Simulation summary

compound; system; method; remark; stretched Ru-O bond length in the TS geometry (bond breaking) [Å]; C···O distance in the TS geometry (bond making) [Å]; absolute value of the transition-state imaginary frequency, frozen slab [cm⁻¹]; net charge on the adsorbate at the saddle point (Bader partitioning) [e]; ZPE correction to E_a,fwd [eV]
reaction Ru(acac)* + O* → Ru* + CH3C(O)2CHC(CH3)O* on Ru(0001); acac: acetylacetonate; rev-vdW-DF2; "the saddle is only one stage's, and another may be higher; DFT didn't follow the whole path"; 2.01; 1.97; 295; -0.67; -0.05